{"formula": "methylated amorphous SiO2 (a model of SiOCH), with 2.8 Si-CH3 and 1.4 OH per nm²", "case": "bis(diethylamino)silane adsorbed on a full inhibitor layer of (dimethylamino)trimethylsilane (bound by SiMe3(NMe2) + H* → SiC3H9* + C2H7N; 0.7 per nm²), 1.45 nm² cell", "xc": "transition-state theory on ωB97M-V//r²SCAN+rVV10", "remark": "not checked against measurements; one patch of a glass that a learned potential made; the slab may have a lower form; with estimated vibrations", "Arrhenius activation energy E_a,des for desorption of the intact molecule, T = 250 °C [eV]": 0.75, "lg(k_des/s⁻¹), molecular desorption, T = 150 °C": 9.9, "lg(k_des/s⁻¹), molecular desorption, T = 250 °C": 11.7, "lg(k_des/s⁻¹), molecular desorption, T = 350 °C": 12.8}